DFT results

S + Fe system (two neutral atoms in free space), lowest-energy state found, separate α and β spatial orbitals / scalar-relativistic r2SCAN / Nα − Nβ at R = 0.2 Å: 0.00 / Nα − Nβ at R = 0.25 Å: 2 / Nα − Nβ at R = 0.3 Å: 2 / Nα − Nβ at R = 0.35 Å: 2 / Nα − Nβ at R = 0.4 Å: 2 / Nα − Nβ at R = 0.45 Å: 0.00
O + As system (two neutral atoms in free space), lowest-energy state found, separate α and β spatial orbitals / scalar-relativistic r2SCAN / Nα − Nβ at R = 0.15 Å: 3 / Nα − Nβ at R = 0.2 Å: 3 / Nα − Nβ at R = 0.25 Å: 1 / Nα − Nβ at R = 0.3 Å: 1 / Nα − Nβ at R = 0.35 Å: 1 / Nα − Nβ at R = 0.4 Å: 1
Cr + Ga system (two neutral atoms in free space), lowest-energy state found, separate α and β spatial orbitals / scalar-relativistic r2SCAN / Nα − Nβ at R = 0.6 Å: 1 / Nα − Nβ at R = 0.7 Å: 1 / Nα − Nβ at R = 0.8 Å: 1 / Nα − Nβ at R = 0.9 Å: 1 / Nα − Nβ at R = 1 Å: 1 / Nα − Nβ at R = 1.1 Å: 1
Na + Au system (two neutral atoms in free space), lowest-energy state found, separate α and β spatial orbitals / scalar-relativistic r2SCAN / Nα − Nβ at R = 0.25 Å: 0.00 / Nα − Nβ at R = 0.3 Å: 2 / Nα − Nβ at R = 0.35 Å: 2 / Nα − Nβ at R = 0.4 Å: 2 / Nα − Nβ at R = 0.45 Å: 2 / Nα − Nβ at R = 0.5 Å: 2
Tc + W system (two neutral atoms in free space), lowest-energy state found, separate α and β spatial orbitals / scalar-relativistic ωB97M-V (remark: unlike r2SCAN's) / Nα − Nβ at R = 0.8 Å: 1
an isolated pair of neutral Si and Nb atoms, lowest electronic state found, spin-unrestricted / scalar-relativistic r2SCAN / Nα − Nβ at R = 1.8 Å: 3 / Nα − Nβ at R = 2 Å: 3
an isolated pair of neutral K and Te atoms, lowest electronic state found, spin-unrestricted / scalar-relativistic r2SCAN / Nα − Nβ at R = 0.3 Å: 3 / Nα − Nβ at R = 0.35 Å: 3 / Nα − Nβ at R = 0.4 Å: 1 / Nα − Nβ at R = 0.45 Å: 1 / Nα − Nβ at R = 0.5 Å: 3 / Nα − Nβ at R = 0.6 Å: 3
an isolated pair of neutral C and Mo atoms, lowest electronic state found, spin-unrestricted / scalar-relativistic PBE0 (remark: unlike r2SCAN's) / Nα − Nβ at R = 0.7 Å: 0.00
Cr + Ge system (two neutral atoms in free space), lowest-energy state found, separate α and β spatial orbitals / scalar-relativistic Hartree-Fock (remark: unlike r2SCAN's) / Nα − Nβ at R = 1 Å: 2 / Nα − Nβ at R = 1.1 Å: 4 / Nα − Nβ at R = 2 Å: 8 / Nα − Nβ at R = 2.2 Å: 8
an isolated pair of neutral Tc and Ba atoms, lowest electronic state found, spin-unrestricted / scalar-relativistic Hartree-Fock (remark: unlike r2SCAN's) / Nα − Nβ at R = 0.6 Å: 5 / Nα − Nβ at R = 1.8 Å: 3 / Nα − Nβ at R = 2 Å: 3
Co + Ru system (two neutral atoms in free space), lowest-energy state found, separate α and β spatial orbitals / scalar-relativistic r2SCAN / Nα − Nβ at R = 0.3 Å: 1 / Nα − Nβ at R = 0.35 Å: 3 / Nα − Nβ at R = 0.4 Å: 3 / Nα − Nβ at R = 0.45 Å: 3 / Nα − Nβ at R = 0.5 Å: 3 / Nα − Nβ at R = 0.6 Å: 3
isolated system of two neutral arsenic atoms, lowest-energy state found, separate α and β spatial orbitals / scalar-relativistic r2SCAN / Nα − Nβ at R = 1.2 Å: 0.00 / Nα − Nβ at R = 1.3 Å: 0.00 / Nα − Nβ at R = 1.4 Å: 0.00 / Nα − Nβ at R = 1.5 Å: 0.00 / Nα − Nβ at R = 1.6 Å: 0.00 / Nα − Nβ at R = 1.8 Å: 0.00
Ca + Zr system (two neutral atoms in free space), lowest-energy state found, separate α and β spatial orbitals / scalar-relativistic r2SCAN / Nα − Nβ at R = 0.25 Å: 2 / Nα − Nβ at R = 0.3 Å: 4 / Nα − Nβ at R = 0.35 Å: 2 / Nα − Nβ at R = 0.4 Å: 2 / Nα − Nβ at R = 0.45 Å: 2 / Nα − Nβ at R = 0.5 Å: 2
Fe + W system (two neutral atoms in free space), lowest-energy state found, separate α and β spatial orbitals / scalar-relativistic LDA (remark: unlike r2SCAN's) / Nα − Nβ at R = 0.4 Å: 0.00
an isolated pair of neutral Fe and Cu atoms, lowest electronic state found, spin-unrestricted / scalar-relativistic r2SCAN (remark: spin-contaminated, so the true ground state's may differ) / Nα − Nβ at R = 0.5 Å: 1
O + S system (two neutral atoms in free space), lowest-energy state found, separate α and β spatial orbitals / scalar-relativistic MP2 (remark: unlike r2SCAN's) / Nα − Nβ at R = 0.1 Å: 0.00
Pd + Te system (two neutral atoms in free space), lowest-energy state found, separate α and β spatial orbitals / scalar-relativistic r2SCAN / Nα − Nβ at R = 0.35 Å: 2 / Nα − Nβ at R = 0.4 Å: 2 / Nα − Nβ at R = 0.45 Å: 2 / Nα − Nβ at R = 0.6 Å: 0.00 / Nα − Nβ at R = 0.7 Å: 0.00 / Nα − Nβ at R = 0.8 Å: 0.00
Co + Mo system (two neutral atoms in free space), lowest-energy state found, separate α and β spatial orbitals / scalar-relativistic MP2 (remark: less sure, as one determinant describes the pair poorly; unlike r2SCAN's) / Nα − Nβ at R = 2 Å: 5
Fe + Te system (two neutral atoms in free space), lowest-energy state found, separate α and β spatial orbitals / scalar-relativistic r2SCAN / Nα − Nβ at R = 2.2 Å: 4
isolated system of two neutral rhenium atoms, lowest-energy state found, separate α and β spatial orbitals / scalar-relativistic r2SCAN / Nα − Nβ at R = 1.4 Å: 2 / Nα − Nβ at R = 1.5 Å: 2 / Nα − Nβ at R = 1.6 Å: 2 / Nα − Nβ at R = 1.8 Å: 2
P + Ti system (two neutral atoms in free space), lowest-energy state found, separate α and β spatial orbitals / scalar-relativistic Hartree-Fock (remark: unlike r2SCAN's) / Nα − Nβ at R = 1.2 Å: 3 / Nα − Nβ at R = 1.6 Å: 3 / Nα − Nβ at R = 1.8 Å: 3
Mn + In system (two neutral atoms in free space), lowest-energy state found, separate α and β spatial orbitals / scalar-relativistic r2SCAN / Nα − Nβ at R = 0.8 Å: 0.00 / Nα − Nβ at R = 1 Å: 4 / Nα − Nβ at R = 1.1 Å: 4
isolated system of two neutral hafnium atoms, lowest-energy state found, separate α and β spatial orbitals / scalar-relativistic r2SCAN (remark: spin-contaminated, so the true ground state's may differ) / Nα − Nβ at R = 0.45 Å: 0.00 / Nα − Nβ at R = 0.6 Å: 0.00 / Nα − Nβ at R = 1.4 Å: 0.00 / Nα − Nβ at R = 1.5 Å: 0.00 / Nα − Nβ at R = 1.6 Å: 0.00
Zn + Pt system (two neutral atoms in free space), lowest-energy state found, separate α and β spatial orbitals / scalar-relativistic r2SCAN / Nα − Nβ at R = 0.35 Å: 2 / Nα − Nβ at R = 0.4 Å: 2 / Nα − Nβ at R = 0.45 Å: 2 / Nα − Nβ at R = 0.5 Å: 0.00 / Nα − Nβ at R = 0.6 Å: 0.00 / Nα − Nβ at R = 0.7 Å: 0.00